Computed values

r2SCAN with the coupling to phonons run on MoNi₅Cu₂ (I4/mmm), spin-orbit: if heavy finished: Sommerfeld coefficient γ in r2SCAN, with any correction for spin-orbit coupling = 25.13 mJ/(mol K²)
DFT (r2SCAN) run on Fe₃Pd₄Cu (P4/mmm) finished: largest atomic moment = 3.31 μB, magnetisation = 1.15 T, size of the spin polarisation at Fermi level = 58 %, lead of parallel spins over the best other order = 5 meV per magnetic atom